{"compound": "rhombohedral W2Ba3O9", "space_group": "R-3c", "system": "Mg_W defect, site fraction 1/4", "method": "DFT (PBEsol)", "substitution energy [eV]": 9.27}
{"compound": "vanadium aluminum carbide MAX phase", "space_group": "P63/mmc", "system": "Br_C defect, site fraction 1/8", "method": "MACE-MPA-0 (machine-learned potential)", "substitution energy [eV]": 4.84}
{"compound": "2H β-gallium(II) selenide", "system": "Ti_Ga defect, site fraction 1/16", "method": "DFT (PBEsol)", "remark": "doubtful: it includes the strain energy of another functional's geometry", "substitution energy [eV]": 0.64}
{"compound": "Co3Si", "space_group": "P63/mmc", "system": "Cu substituting for Co, 1 in 18", "method": "DFT (r2SCAN)", "substitution energy [eV]": 0.33}